With HSE06 hybrid DFT, we obtain for tetragonal KErTe4 (P4/nbm) (remark: 4f levels left out) a calculated smallest direct gap of 1.62 eV, a calculated fundamental gap including spin–orbit effects of 0.56 eV and a calculated minimum direct band gap with spin-orbit coupling of 1.55 eV. With r2SCAN meta-GGA, we obtain for orthorhombic TiNiPd2Pt2 (Pmc2_1) a size of the Ni NMR quadrupolar coupling CQ of 9.05 MHz and a highest Ni NQR frequency of 4.93 MHz.